Simulation summary

* tetragonal Ti$_{2}$Ag$_{3}$ (No. 139), external pressure of 15 GPa: rMS-RPBEl magnetic moment per atom 0.39 μB/atom
* tetragonal ordered PbS$_{0.25}$Se$_{0.5}$Te$_{0.25}$ (No. 123): DFT-r2SCAN Debye temperature (elastic) 199.4 K
* TeI4 (I41/amd), +1.5% uniaxial strain along [001]: PET-MAD-S 1.6+D3(BJ) (machine-learned potential) ΔE vs. the undeformed cell 0.470 meV per atom, uniaxial stress σ (positive in tension) 0.237 GPa
* hexagonal In$_{2}$SnN (No. 194): DFT-r2SCAN E$_{f}$ 0.25 eV atom⁻¹
* orthorhombic MnFeZn$_{4}$ (No. 71), +3.38% [100]/[001] shear strain: PBEsol+DMFT largest screened d-shell local moment in the paramagnetic phase 3.063 μB, largest equal-time local magnetic moment of any d shell 3.274 μB
* rhombohedral VGaSe$_{2}$ (No. 166): DFT-PBEsol cell volume per atom 19.9 Å³ per atom
* tetragonal BaAu$_{2}$Al$_{2}$ (No. 139), external pressure of 0.5 GPa: MS2 DOS within ~0.2 eV of E$_{F}$ 0.647 states/eV per atom, ΔH relative to P4/nmm 52.99 meV per atom
* monoclinic PbCd$_{3}$S$_{4}$ (No. 9): PBEsol+D3(BJ) harmonic average of the effective mass of holes over crystal directions 0.927 m0